{"formula": "hydroxylated wurtzite ZnO(0001) (5.6 bridging OH per nm²) with adsorbed H₂O₂", "case": "coverage 0.92 × 10¹⁴ cm⁻², molecular state", "xc": "r²SCAN+rVV10", "remark": "the slab has an unscreened polarization field; at best metastable, as a reacted form is lower in r2SCAN+rVV10; a bond of the surface opens", "shortest interfacial O-Zn bond, adsorbate O to substrate Zn [Å]": 2.09, "shortest O-H···O hydrogen bond length, from the adsorbate's H to the acceptor [Å]": 1.32, "largest O-H bond length change upon adsorption [Å]": 0.154, "largest O-O bond length change upon adsorption [Å]": 0.019}